According to r2SCAN, an O atom (bonded to 2 In, 1 Ga and 1 Zn; 3.17 Å from the defect) at interstitial H (charge -1; as H on metal; nearest metals Zn at 1.9 Å, Ga at 2.0 Å, In at 2.1 Å, In at 3.1 Å and In at 3.1 Å) in amorphous In-Ga-Zn oxide (In:Ga:Zn = 10:1:1) (remark: not checked against measurements; a learned potential made the glass; usually not the lowest form at this charge; without the cell's charged background, about 0.2 eV higher per unit of positive charge; with the core hole its sign may differ) has an O 1s binding energy shift without final-state effects, relative to the O average in the defect-free film of 0.64 eV and an initial-state oxygen 1s core-electron binding energy minus that of the same atom without the defect of 0.09 eV.

At the r2SCAN level, Ca-doped wurtzite ZnO with Ca on 50% of cation sites (zero pressure, one Zn$_{24}$Ca$_{24}$O$_{48}$ SQS) (remark: not checked against measurements) shows an ε$_{⊥}$^S (static, E ⊥ c) of 8.73 and a static dielectric constant along c at fixed strain of 13.97.

At the r2SCAN+rVV10 level, 4-atom Zn cluster on the Al(111) surface (energetically preferred flat adsorption geometry) shows a shortest Zn-Zn distance in the cluster of 2.55 Å, a shortest bond length to surface Al of 2.61 Å, a m$_{s}$ of the cluster (Hirshfeld, net) of 0.0 μ_B and an adhesion energy relative to the free cluster frozen in its supported geometry (positive = bound) of 4.87 eV.

At the HSE06+rVV10 on r2SCAN+rVV10 geometries level, single Ga atom on freestanding monolayer 1H-MoTe$_{2}$ with a V_Mo defect (remark: the same calculation in r2SCAN+rVV10 missed its lab check; the highest hop lies on one face, not in the crossing) shows a relative energy of the permeation transition state (reference: isolated atom) of -2.05 eV and an E$_{TS}$ for penetration vs. adatom on the pristine sheet of -0.41 eV.

At the r2SCAN level, N1 Nb1 (Fm$\bar{3}$m) (under [221] uniaxial tensile stress) (remark: in r2SCAN the structure is unstable, or nearly so, even before it's strained) shows a relative change in volume ΔV/V$_{0}$ under 1% tensile strain of 0.2 %, a relative change in volume ΔV/V$_{0}$ under 2.5% tensile strain of 0.6 %, a relative change in volume ΔV/V$_{0}$ under 5% tensile strain of 1.1 %, a relative change in volume ΔV/V$_{0}$ under 6.2% tensile strain of 1.4 %, a relative change in volume ΔV/V$_{0}$ under 7.5% tensile strain of 1.6 % and a relative change in volume ΔV/V$_{0}$ under 8.1% tensile strain of 1.6 %.

At the transition-state theory with Eckart tunneling on PW6B95-D3(BJ)//ωB97X-D3(BJ) level, the gas-phase reaction of Si(CH$_{3}$)$_{3}$(N(CH$_{3}$)$_{2}$) with PH$_{3}$ giving CH$_{3}$Si(CH$_{3}$)$_{2}$PH$_{2}$ and HN(CH$_{3}$)$_{2}$ (remark: the same calculation in ωB97M-V missed its lab check on rates) shows a log10 rate constant (cm3 molecule-1 s-1, 100 °C, high-P limit) of -34.5, a log10 rate constant (cm3 molecule-1 s-1, 200 °C, high-P limit) of -30.1, a log10 rate constant (cm3 molecule-1 s-1, 300 °C, high-P limit) of -27.3 and a log10 rate constant (cm3 molecule-1 s-1, 400 °C, high-P limit) of -25.3.

According to HSE06, a substitutional F impurity at the O site neighboring a substitutional Si impurity at the Hf site in ferroelectric orthorhombic HfO$_{2}$ (charge 0, spin 1/2, on the O site with 3 Hf at a mean 2.10 Å, about C1 symmetry, nucleus: F with 2 Hf at 2.07 to 2.17 Å, part of the defect, 2.63 Å from the atom with the most spin) (remark: this charge is never the stable one; the electron may be partly the host's own) has a N↑ − N↓ in the atom's Voronoi cell of 0.040 electrons, a site-projected net spin of s character (PAW sphere) of 0.002 electrons and a p-orbital spin population in the atom's PAW sphere of 0.011 electrons.

At the TASK level, an ordinary As-As bond with an additional oxygen atom close to the interface between an Al$_{2}$O$_{3}$ overlayer and As-terminated In$_{0.5}$Ga$_{0.5}$As(001) (1.2 Å below the upper Al$_{2}$O$_{3}$/As-terminated In$_{0.5}$Ga$_{0.5}$As(001) interface (interface 1), in the In$_{0.5}$Ga$_{0.5}$As) (remark: one site in one model; one charge is only metastable; the passivant doesn't stay bonded at the defect; the defect moves or rebonds away from this site; a nearby site is lower; a lower state of another sort isn't counted; includes a wider rearrangement of the stack; the same calculation in HSE06 missed its lab check) shows a (-1/-2) charge transition level above the VBM of In$_{0.5}$Ga$_{0.5}$As of -0.89 eV.

According to PBEsol ΔSCF on r2SCAN+rVV10 geometries, a surface Ge atom (bonded to 3 Si, and to Hf of the adsorbate; 0.2 Å below the adsorbate-free surface's top heavy atom) beside reacted HfCp(NMe2)3 (split into C9H17HfN2 (on Ge) and C2H6N (on Si)) on clean Si$_{0.5}$Ge$_{0.5}$(100)-p(2×2) with buckled dimers (surface coverage 0.82 nm⁻²) (remark: its lab check passed, but had no case like this; one random arrangement of the alloy; a 3p hole stands in for the 3d one; other products may be lower) has a Ge 3d5/2 binding energy (referenced to the vacuum level of the adsorbate-free surface, calibrated to one measured line) of 33.57 eV and a Ge 3d5/2 core-level shift with respect to the substrate line of -0.36 eV.

At the r2SCAN-D4//ωB97X-D3(BJ) level, the homogeneous gas-phase silylation step MoBr$_{4}$ + Si$_{2}$Cl$_{6}$ → Mo(SiCl$_{3}$)Br$_{3}$ + SiBrCl$_{3}$ (remark: not checked against measurements) shows an activation enthalpy at 298 K relative to the separated reactants on the triplet surface of 173.2 kJ mol⁻¹.

According to RPBE//rev-vdW-DF2, the reaction H2* → 2 H* on Al-terminated θ-CuAl2(001) precovered with 21.9 H per nm² (supercell area of 1.46 nm²) (remark: not checked against measurements; a stray imaginary mode, so a lower structure may lie near; the surface itself rearranges) has a reaction energy with each species adsorbed separately of 0.94 eV.

According to one-shot HSE06 on r2SCAN+rVV10 orbitals and geometries, a freestanding Hf$_{0.5}$Zr$_{0.5}$O$_{2}$ membrane with (001) faces and 8 cation layers, derived from the tetragonal P42/nmc polymorph (indices based on a 3.6 × 3.6 × 5.2 Å unit cell, alternating Hf/Zr layers, 2 substitution(s) of 2 F for one O per 26 Å² on each side) (remark: not checked against measurements; it may have no barrier to the lower form; only metastable) has a specific surface energy (mean of both faces, relative to the crystal and free HF and H2O at 0 K) of -0.81 J/m², an E − E$_{ref}$ (ref.: bulk monoclinic P21/c with isolated HF and H$_{2}$O at 0 K) of -36.6 meV per cation, an energy of the exchange reaction between the bare film and HF, evolving H$_{2}$O, per O replaced by 2 F (negative if exothermic) of -1.688 eV and an ionisation energy change ΔIE from the bare film (bulk band-edge reference, two-face average) of 0.52 eV.

At the r2SCAN level, B1 N1 (P6$_{3}$mc) (WZ, [2$\bar{1}$$\bar{1}$0] tension, other σ$_{ij}$ = 0) (remark: past the first instability in r2SCAN) shows a transverse strain along [0001] at 17.5% tensile strain of -0.8 %, a transverse strain along [0001] at 20% tensile strain of -0.9 %, a transverse strain along [0001] at 22.5% tensile strain of -0.9 %, a transverse strain along [0001] at 25% tensile strain of -1.0 % and a transverse strain along [0001] at 27.5% tensile strain of -1.0 %.

According to RPBE//r2SCAN+rVV10, the etch step *TiBr + *Br → TiBr2(g) (the Ti is an adatom, and takes Br from the terrace) on Ti(0001) with 0.8 Br per nm² on its terrace (1.19 nm² cell) (remark: not checked against measurements; a higher saddle may lie on the way; a lower path may exist; its electronic state is in doubt; other bonds change too; r2SCAN+rVV10's magnetism here may be an artefact; the open-shell product is less sure) has a max_(i<j) (E$_{j}$ − E$_{i}$) along the reaction path, including desorption of 3.70 eV.

At the r2SCAN on HSE06 geometries level, a substitutional Te impurity at the O site in c-In$_{2}$O$_{3}$ (charge +1, spin 1/2, about C1 symmetry, nucleus: In with 6 O at 2.12 to 2.25 Å, 4.24 Å from the atom with the most spin) (remark: this charge is never the stable one) shows a NQCC of ¹¹⁵In of 145 MHz and a N↑ − N↓ in the atom's Voronoi cell of 0.008 electrons.

At the r2SCAN level, Pca21 Al:ZrO$_{2}$ (12.5% Al on the cation sublattice, 3.12% compensating V_O on the O sublattice, dopants filling adjacent (001) cation planes in sequence) (supercell of Zr$_{28}$Al$_{4}$O$_{62}$, σ$_{ij}$ = 0 for all components) (remark: not checked against measurements; the polar phase is strongly distorted; uncertain, as one strain is very soft) shows a B$_{VRH}$ of 172 GPa and a shear modulus (Voigt–Reuss–Hill average) of 67 GPa.

According to harmonic transition-state theory on RPBE//rev-vdW-DF2, the reaction Ir(C2H4)2(acac)* → Ir(C2H4)2* + acac* on Ir(111) precovered with 23.0 B per nm² (1.61 nm² cell, acac: acetylacetonate) (remark: the layer has a lower arrangement that the search missed; the barrier may be too high, as the path starts above the reactants' lowest state; the search may have missed a lower arrangement of the layer; the saddle is mainly another motion than the bond's breaking; may be too fast, as any rise to the separated fragments isn't counted) has a log10(k$_{f}$/s⁻¹) at 200 °C of 10.3, a log10(k$_{f}$/s⁻¹) at 300 °C of 10.9, a log10(k$_{f}$/s⁻¹) at 400 °C of 11.3 and a log10 of the reaction probability per gas-surface collision at 300 °C of -5.2.

At the r2SCAN+rVV10//rev-vdW-DF2 level, CH2CH2I adsorbed on Mo(110) precovered with 10.7 F per nm² (1.12 nm² cell) (remark: the same calculation in rev-vdW-DF2 missed its lab check on clean surfaces; the layer rearranges into a higher form than its reference, and a lower one may exist; an adsorbed state may be short-lived; the layer has a lower arrangement that the search missed) shows a formation energy w.r.t. CH$_{4}$(g) + HI(g) + H$_{2}$(g) of 0.76 eV.

According to PBEsol, the band of the bend of OH bonded to Si (mixed with the Si-O stretch of OH bonded to Si; motion of the slab's own bonds; one mode per cell) at the reacting site before the step O-H* + BCl3 → O-BCl2* + HCl on α-cristobalite SiO$_{2}$(101) surface with 4.9 single silanol groups per nm² (1.6 nm² surface cell) (remark: such values missed their lab check in r2SCAN+rVV10) has a band position (harmonic approximation) of 991 cm^-1.

According to r2SCAN+rVV10 on rev-vdW-DF2 geometries, an ordered monolayer of the carboxylic acid C12H24O3 (R-COOH → RCOO* + H*, R = 11-hydroxyundecyl, H* on a surface anion) on clean rutile TiO$_{2}$(110) (packing density 3.49 molecules/nm², 2 per supercell) (remark: this kind of calculation missed its lab check; sensitive to the slab's thickness; such changes were mostly too negative) has a Φ$_{coated}$ − Φ$_{uncoated}$ (step in E$_{vac}$ at zero band bending) of -1.03 eV.

At the BEEF-vdW on rescaled rev-vdW-DF2 geometries level, a single niobium atom substituted into the copper lattice 3.7 Å beneath the (110) face (remark: the same calculation in rev-vdW-DF2 missed its lab check on pure metals) shows a ΔE$_{sub}$ (Nb from Nb(s), Cu to Cu(s)) of 1.21 eV.

According to r2SCAN, an O atom (bonded to 1 Ga and 2 Zn; 3.30 Å from the defect) at interstitial H (charge +1; as a hydroxyl; nearest metals Zn at 2.4 Å, Zn at 2.5 Å, Zn at 2.6 Å, Zn at 2.6 Å and Ga at 2.8 Å) in amorphous Ga-Zn mixed oxide with a molar Ga-to-Zn ratio of 1:5 (remark: not checked against measurements; a learned potential made the glass; without the cell's charged background, about 0.2 eV higher per unit of positive charge; with the core hole its sign may differ) has an O 1s binding energy shift without final-state effects, relative to the O average in the defect-free film of -0.24 eV and an initial-state oxygen 1s core-electron binding energy minus that of the same atom without the defect of 0.07 eV.

At the r2SCAN+rVV10 level, a bilayer of GaSe-type Ga2SeTe (Te-Ga-Ga-Se from the bottom) on SnSe2 with its upper layer shifted 1/6 of the cell's long diagonal from AbC CbbC stacking (letters read from the bottom, capitals for anions, all layers strained to one lattice, AbC AccA stacking at 1/3) (remark: not checked against measurements; rough, as the gap is nearly or fully closed) shows an energy relative to AbC AccA stacking of 54.93 meV per unit cell, a spacing of the atomic planes bounding the van der Waals gap of 3.755 Å and an electrostatic potential jump from the vacuum below to the vacuum above of -134.2 mV.

According to ωB97M-V//ωB97X-D3(BJ), the gas-phase dissociative ionization e⁻ + LaPhCl2 → LaCl2⁺ + Ph + 2 e⁻ (remark: not checked against measurements) has a thermodynamic threshold (T = 0 K) of 9.34 eV.